Compound, System, Method, Zero-point energy change upon adsorption prior to reaction [eV]
(2×1)-reconstructed Si(100) carrying one H on every dimer atom, "etch step (*Si)SiF3 + HCl(g) → *SiH + SiClF3(g) (HCl breaking the last Si-Si back bond; once the site has reacted with 2 HF), surface unit cell of 1.18 nm²", r²SCAN+rVV10, 0.03